Calculated properties

At the the study of a defect (r2SCAN, against HSE06's band edges) level, the Tl(Zn) defect in chalcopyrite zinc germanium phosphide shows a defect formation energy at mid-gap under the most favorable growth conditions of 0.91 eV.

According to the study of a defect (r2SCAN+rVV10, against HSE06's band edges), the Mn(Cu) defect in Al1 Cu2 In1 Te4 (space group I-4, No. 82) has a defect formation energy at mid-gap under the most favorable growth conditions of 0.47 eV.

According to the study of a defect (r2SCAN, against HSE06's band edges), interstitial Mg in 14H-SiC (space group P3m1) has a defect formation energy at mid-gap under the most favorable growth conditions of 4.62 eV and an interstitial formation energy at mid-gap (elemental reference) of 4.62 eV.

According to the study of a defect (r2SCAN, against HSE06's band edges, with one trapped carrier's self-interaction removed), the Lu(Pd) defect in Mg1 O6 Pd1 Sm2 (space group P2_1/c, No. 14) has a defect formation energy at mid-gap under the most favorable growth conditions of 1.43 eV.

At the the study of a defect (r2SCAN+rVV10, against HSE06's band edges) level, interstitial H in Lu2MgS4 (space group Fd-3m) shows a defect formation energy at mid-gap under the most favorable growth conditions of 1.43 eV.

At the the study of a defect (r2SCAN, against HSE06's band edges, with one trapped carrier's self-interaction removed) level, Na on Zn's site in MgZnSi2As4 (space group I-4) shows a defect formation energy at mid-gap under the most favorable growth conditions of 0.73 eV.

According to the study of a defect (r2SCAN, against HSE06's band edges, with one trapped carrier's self-interaction removed), the Sr(Ga) defect in beta-gallium oxide has a defect formation energy at mid-gap under the most favorable growth conditions of 3.38 eV.

According to the study of a defect (r2SCAN, against HSE06's band edges), the Cr(Ga) defect in Ga1 P1 S1 Zn1 (space group R3m, No. 160) has a defect formation energy at mid-gap under the most favorable growth conditions of 1.34 eV.

According to the study of a defect (r2SCAN+rVV10, against HSE06's band edges), the H(i) defect in half-Heusler ScRhTe has a defect formation energy at mid-gap under the most favorable growth conditions of 1.66 eV.

At the the study of a defect (r2SCAN, against HSE06's band edges) level, the V(O) defect in MgMo2O7 (magnesium dimolybdate) (space group P2_1/c, No. 14) shows a defect formation energy at mid-gap under the most favorable growth conditions of 1.40 eV.

According to the study of a defect (r2SCAN, against HSE06's band edges), the Br(i) defect in Cu2 In2 S3 Se1 (space group C2, No. 5) has a defect formation energy at mid-gap under the most favorable growth conditions of 3.44 eV and an interstitial formation energy at mid-gap (elemental reference) of 2.36 eV.

According to the study of a defect (r2SCAN, against HSE06's band edges, with one trapped carrier's self-interaction removed), interstitial Ag in wolframite-type GaTaO4 (space group P2/c) has a defect formation energy at mid-gap under the most favorable growth conditions of 5.01 eV and an interstitial formation energy at mid-gap (elemental reference) of 5.01 eV.

According to the study of a defect (r2SCAN, against HSE06's band edges, with one trapped carrier's self-interaction removed), the F(i) defect in Al8 Ca3 Mg9 O48 Si12 (space group C2, No. 5) has a defect formation energy at mid-gap under the most favorable growth conditions of 2.50 eV and a fluorine interstitial defect formation energy relative to the pure element, with the Fermi level at midgap of -0.90 eV.

According to the study of a defect (r2SCAN+rVV10, against HSE06's band edges), the N(i) defect in cristobalite-like germanium diselenide (space group I-42d, No. 122) has a defect formation energy at mid-gap under the most favorable growth conditions of 3.18 eV and an interstitial formation energy at mid-gap (elemental reference) of 2.15 eV.

At the the study of a defect (r2SCAN, against HSE06's band edges) level, interstitial F in YBiO3 (space group R3c) shows a defect formation energy at mid-gap under the most favorable growth conditions of 0.72 eV and an interstitial formation energy at mid-gap (elemental reference) of -2.78 eV.

At the the study of a defect (r2SCAN+rVV10, against HSE06's band edges) level, the Ga(i) defect in Bi2Se3 (bismuth selenide) (space group C2/m, No. 12) shows a defect formation energy at mid-gap under the most favorable growth conditions of 0.56 eV and an interstitial formation energy at mid-gap (elemental reference) of -0.74 eV.